Calculated properties

ordered Hf0.5Zr0.5O2 in #2, C_Hf, an ordered alloy | DFT (r2SCAN) (remark: this charge state isn't settled) | nearest-neighbor C-O distance (charge state +4) 1.27 Å | distance of the C atom from the lattice site, charge +4 1.23 Å | nearest-neighbor C-O distance (charge state +3) 1.28 Å | distance of the C atom from the lattice site, charge +3 1.35 Å | nearest-neighbor C-O distance (charge state +1) 1.28 Å | distance of the C atom from the lattice site, charge +1 1.32 Å
monoclinic Ga2O3, C_Ga, on the 4i site with 4 O neighbours at a mean 1.85 Å | DD-RSH-CAM | nearest-neighbor C-O distance (charge state +1) 1.26 Å | distance of the C atom from the lattice site, charge +1 0.55 Å